Formula  Symmetry  Case  Method  Remark  Result
rhombohedral indium aluminum antimonide (In₂Al₅Sb₇)  R3m  -  AM05  -  calculated smallest direct gap 0.621 eV
PbGe3Si2N8  R3m  -  revPBE0+SOC  -  calculated smallest direct gap 3.736 eV
orthorhombic Cd₂Hg₂SSeTe₂  Cmm2  -  DFT-HSE06  -  calculated smallest direct gap 0.583 eV
orthorhombic ZrF₄ (zirconium tetrafluoride)  Fdd2  -  DFT-HSE06  -  calculated smallest direct gap 8.495 eV
tetragonal cesium potassium lithium selenide (CsKLi₂Se₂)  P4mm  -  M06-SX  -  calculated smallest direct gap 3.312 eV
SrCO3  Imm2  on the lattice of BaCO3  vdW-DF-C09  -  calculated smallest direct gap 4.343 eV
rhombohedral ZrSn₂S₃Se₃  R3  -  HISS  -  calculated smallest direct gap 1.828 eV
monoclinic NS (sulfur mononitride)  P2₁/c  -  rev-vdW-DF2  doubtful: a label or description may not fit the structure that was computed  calculated smallest direct gap 2.533 eV
orthorhombic Mg₂Cd₃S₄Se  Imm2  -0.75% biaxial strain in the (001) plane  DFT-r2SCAN  -  calculated smallest direct gap 2.127 eV
rhombohedral strontium nickel bromide (SrNiBr₆)  R-3m  -  DFT-HSE06  doubtful: it relaxed to a cell whose proportions differ from the given one's by over 8%  calculated smallest direct gap 1.029 eV; isotropic shear modulus μ (Hill approximation) 2.85 GPa; modulus of elasticity (Hill average) 7.28 GPa; C11 3.31 GPa; C12 1.66 GPa; C13 4.33 GPa
trigonal CsGaPH  P3m1  -  DFT-HSE06  -  calculated smallest direct gap 2.329 eV
SnGeO4  Cmmm  +3% biaxial strain in the (001) plane  evGW@r2SCAN  -  calculated smallest direct gap 3.314 eV
PdSeO3  P21/m  -2.4% biaxial strain in the (001) plane, other dimensions held  r2SCAN+rVV10  -  calculated smallest direct gap 1.550 eV
trigonal magnesium cadmium sulfide (MgCdS₂)  P3m1  -3% uniaxial strain along [1-100]  DFT-PBEsol  -  calculated smallest direct gap 1.781 eV
rhombohedral BeMg₃S₂Te₂  R3m  -  optB86b-vdW  -  calculated smallest direct gap 1.551 eV
rhombohedral indium gallium aluminum nitride (InGaAl₃N₅)  R3m  +3% biaxial strain in the (0001) plane, other dimensions held  DFT-HSE06  -  calculated smallest direct gap 2.393 eV
TeSe2  C2  -  HSE06+D3  -  calculated smallest direct gap 1.799 eV
FrLuSe2  R-3m  +1.6% biaxial strain in the (10-10) plane, other dimensions held  DFT-HSE06  -  calculated smallest direct gap 2.567 eV
tetragonal CuTl₃P₂Te₂  P-4m2  -  DFT-HSE06  doubtful: the k-points may have missed a band edge, or a crossing of bands  calculated smallest direct gap 0.183 eV
monoclinic cesium rubidium palladium telluride (Cs₃RbPd₂Te₄)  C2  at 2 GPa  DFT-HSE06  -  calculated smallest direct gap 1.548 eV
orthorhombic AsOF  Pna2₁  +1% uniaxial strain along [001]  HSE06+D3(BJ)  -  calculated smallest direct gap 5.607 eV; energy relative to the unstrained structure 0.114 meV per atom; tension-positive uniaxial stress 0.210 GPa
Y2ScInN4  Pmmm  at 5 GPa  DFT (LDA)  -  calculated smallest direct gap 0.604 eV
monoclinic KNa₂POS₃  Cm  -  AM05  -  calculated smallest direct gap 3.284 eV
trigonal sodium copper selenide (NaCu₃Se₂)  P-3m1  -  GW (G0W0 from r2SCAN)  -  calculated smallest direct gap 1.461 eV